Computed values

At the DFT-r2SCAN level, Mg6Ge2Si in Immm, orthorhombic shows a lattice thermal conductivity in its best direction at 300 K by the Boltzmann equation in r2SCAN of 7.11 W/(m K).